With PBEsol, we obtain for Al2Zn3 [I4/mmm] an E_f of 0.02 eV/atom.
Calculations on B2InZr2 [Cmmm] with r2SCAN yield an E_f of -0.74 eV/atom.
Calculations on Se4Sn3Te2 [P3m1] with LDA (remark: doubtful: it relaxed to a cell whose proportions differ from the given one's by over 8%) yield an E_f of -0.26 eV/atom.
Calculations on AlAs2Ga2In2Sb3 [Cm] with LDA yield an E_f of -0.19 eV/atom.
With HSE06, we obtain for Ag4CuSi [P4/mmm] an E_f of 0.31 eV/atom.
Calculations on YRh2PtB [P4/mmm] with HSE06 (remark: doubtful: it includes the strain energy of another functional's geometry) yield an E_f of -1.06 eV/atom.
Calculations on Pt3SSe5 [P3m1] with HSE06+D3(BJ) (remark: doubtful: it relaxed to a cell whose proportions differ from the given one's by over 8%) yield an E_f of -0.47 eV/atom.
Calculations on BeO4Se [I-4] with RPA@r2SCAN yield an E_f of -1.50 eV/atom. In experiments on BeO4Se (phase not stated), the formation enthalpy is -890.36 kJ/mol (298.15 K).